First-principles data

amorphous In-Ga-Zn oxide (In:Ga:Zn = 1:2:1), O atom (bonded to 2 In and 1 Ga; 1.62 Å from the defect) at an O vacancy holding two H (charge +2; as one H on metal and a hydroxyl; the missing O was bonded to 1 In, 2 Ga and 1 Zn; nearest metals Ga at 1.7 Å, Ga at 2.2 Å, In at 2.4 Å, Zn at 2.5 Å and Zn at 3.6 Å)
functional: r²SCAN
remark: not checked against measurements; a learned potential made the glass; without the cell's charged background, about 0.2 eV higher per unit of positive charge; with the core hole its sign may differ
O 1s binding energy shift in the initial-state approximation, relative to the O mean in the pristine film: -0.32 eV
initial-state contribution to the O 1s binding energy shift, referenced to the same atom with no defect present: 0.26 eV

amorphous 1:3:6 indium-gallium-zinc oxide, O atom (bonded to 1 In and 2 Ga; 3.55 Å from the defect) at interstitial H (charge -1; as a hydroxyl; nearest metals Zn at 2.4 Å, Zn at 2.5 Å, Ga at 2.8 Å, Ga at 2.9 Å and Zn at 2.9 Å)
functional: r²SCAN
remark: not checked against measurements; a learned potential made the glass; it may ionize in a larger cell; metals trap two of the electrons, and in HSE06 such forms are almost never as stable as charge +1; without the cell's charged background, about 0.2 eV higher per unit of positive charge; with the core hole its sign may differ
O 1s binding energy shift in the initial-state approximation, relative to the O mean in the pristine film: 0.42 eV
initial-state contribution to the O 1s binding energy shift, referenced to the same atom with no defect present: -0.40 eV